Crystal	System	Theory	Remark	Result
wurtzite AlN	hydrogen in an interstitial position (H_i), charge state -1	DFT-r2SCAN	-	Bader charge of Al (mean over 3 atoms 1.7 Å from the defect's centre) 2.41 e; Bader charge of N (mean over 6 atoms 2.3 Å from the defect's centre) -2.38 e; Bader charge of Al (mean over 3 atoms 2.6 Å from the defect's centre) 2.40 e; Bader charge of Al (mean over 3 atoms 3.6 Å from the defect's centre) 2.40 e
the reactant complex of the gas-phase reaction CH3C(O)OH + Si(NH2)(OSiH3)3 → NH3 + Si(OSiH3)3(OC(O)(CH3))	singlet; second reactant: a molecular model of an amino group on oxide; surface modeled: silicon oxynitride	ωB97X-D3(BJ)	-	entropy at 298 K and 1 bar relative to the separated reactants -184.8 J/(mol K); total Hirshfeld charge on the first reactant's atoms 0.01 e
α-cristobalite SiO2(101) with 4.9 single silanols per nm²	O atom (in C2H6AlO3; bonded to 2 O) of the adsorbed product of the step O-AlMe2* + O3 → O-AlMe(CH2-OOOH)* (earlier: AlMe3 monomer binds at O-H and loses Me as CH4), coverage 0.61 per nm²	r²SCAN on r²SCAN+rVV10 geometries	the product may have lower forms; less sure, as electrons probably drifted into a level that the hole pulls down	Bader charge of O (with the core hole, counting its charge) 0.05 e; adsorbate's gain of Bader electrons with the core hole (which overstates the charge transfer) 0.12
gas-phase reaction SnCl3(OMe) → SnHCl3 + HCHO	-	ωB97M(2)//PBE0-D3(BJ)	not checked against measurements	reaction enthalpy at 298 K 104.5 kJ/mol
In-Ga-Zn oxide (amorphous, 2:1:2 metal atomic ratio)	Zn atom (bonded to 5 O; 3.54 Å from the defect) at interstitial H (charge +1; as a hydroxyl; nearest metals Ga at 2.3 Å, Ga at 2.5 Å, Zn at 2.7 Å, Ga at 3.3 Å and In at 3.3 Å)	LAK on r²SCAN geometries	such values missed their lab check; a learned potential made the glass; includes a lasting rearrangement of the glass	quadrupole coupling C_Q of ⁶⁷Zn -25.2 MHz
wurtzite ZnO(0001) with a bridging hydroxyl coverage of 5.6 OH/nm²	reaction O-ZnEt* + N2O → O-Zn(OEt)* + N2 (oxidant's insertion; following O-H* + ZnEt2 → O-ZnEt* + C2H6; the grafted Zn is bonded to one O and one OH of the surface), 1.08 nm² surface cell	transition-state theory on HSE06-D3(BJ)//r²SCAN+rVV10	not checked against measurements; a structure isn't fully relaxed; the polar slab has an unscreened field	log10 of the rate constant of crossing the barrier in s⁻¹ (from the adsorbed state, 300 °C) -3.7; log10 of the rate constant of crossing the barrier in s⁻¹ (from the adsorbed state, 400 °C) -1.2
amorphous form of InGaZnO4	O atom (bonded to 1 In and 2 Ga; 3.66 Å from the defect) at an O vacancy (charge 0; the missing O was bonded to 1 In, 2 Ga and 1 Zn; nearest metals In at 1.6 Å, Zn at 2.0 Å, Ga at 2.3 Å, Ga at 2.5 Å and Ga at 2.8 Å)	DFT-r2SCAN	such values missed their lab check; a learned potential made the glass	quadrupole coupling C_Q of ¹⁷O 4.87 MHz; field-gradient asymmetry η 0.53
0.25 ML O(hcp)/Ru(0001)-(2×2)	surface Ru atom (bonded to H, O and 9 Ru, and to B of the adsorbate; 1.0 Å below the adsorbate-free surface's top heavy atom) beside intact adsorbed BH3, surface coverage 0.99 nm⁻²	r²SCAN ΔSCF on r²SCAN+rVV10 geometries	its lab check passed, but had no case like this; at best metastable, as a reacted form is lower	core-level Ru 3d5/2 binding energy (from the Fermi level, calibrated to one measured line) 280.26 eV; core-level Ru 3d5/2 binding-energy shift (relative to the substrate's own line) 0.27 eV; initial-state part of the Ru 3d5/2 shift (relative to the substrate's own line) 0.21 eV; final-state (screening) part of the Ru 3d5/2 shift (relative to the substrate's own line) 0.06 eV
TiO2:Al,H (rutile, 1 Al_Ti + 1 H_i in 8 f.u.)	lowest-energy ordering identified, epitaxial (001) film strained biaxially by -2%, P1, parent rutile axes with a ≤ b, single-domain state at T = 0 K, strain held fixed	r²SCAN+rVV10 with PBEsol's Born charges and ε∞	this method missed its lab check; undoped rutile TiO2 comes out much too soft	permittivity between fields of ±1 MV/cm (normal to the film) 102; polarization induced by 1 MV/cm (normal to the film, in the stiffer sense) 8.88 μC/cm²; energy density stored at 1 MV/cm (normal to the film, in the stiffer sense) 4.35 J/cm³
solid Nb(C8H9S)5 (C8H9S has SMILES Cc1cccc(C)c1[S-])	crystalline molecular solid, P-1 symmetry, primitive-cell Z = 2	rev-vdW-DF2	-	mean Nb-S bond length 2.401 Å; shortest intermolecular C-H contact 2.50 Å; shortest intermolecular S-C contact 3.36 Å; shortest intermolecular S-H contact 2.81 Å
AbC AcB-stacked antiparallel bilayer SnSe2	out-of-plane pressure of 1 GPa, stacking labeled bottom to top, anions in uppercase	rev-vdW-DF2	not checked against measurements; sensitive to the choice of valence shells	interlayer spacing between the facing atomic planes 2.725 Å
formation of NiCl* and SiCl* from NiCl2* and Si* on Ni-terminated δ-Ni2Si(100), axes chosen so that b < a < c	-	RPBE//rev-vdW-DF2	this method puts whole depositions too far uphill; the surface itself rearranges	reaction energy (each species adsorbed separately) -0.15 eV